First-principles data

Task: estimate the HSE06@PBE result for a 2D sheet of PtSe2 (same cell size and shape as PtS2).
Answer: calculated minimum direct band gap 1.962 eV

Q: What does GGA-PBE give for monoclinic PdNi3GeSi3 (Pm, #6) (pressurized to 4 GPa)?
A: The a-axis lattice constant is 5.335 Å, the unit cell dimension b is 3.362 Å, the c is 5.806 Å, the mass density is 7.006 g cm⁻³, the avg. NN distance r_NN is 2.328 Å and the minimum first-shell distance around Pd is 2.363 Å.